Simulation summary

aqueous-phase cleavage of the SiF2-Si backbond by HF on an edge of the H-capped Si10 cage model of Si(100), 3 further explicit waters, etchant at 1 mol/L, associative path; ωB97M-V/C-PCM//B3LYP-D4 (remark: this method missed its lab check; in ωB97M-V/SMD it lies below a neighboring minimum, so is no barrier from that side); Gibbs energy of the first transition state relative to the separated reactants (Si-F forms and H transfer, 25 °C) 39.2 kJ/mol